- 4H-SiC (P63mc), B on C's site next to interstitial F, 4H polytype, charge +2, Cs symmetry: RPBE at r2SCAN's lattice length of the defect's B-F bond 1.411 angstrom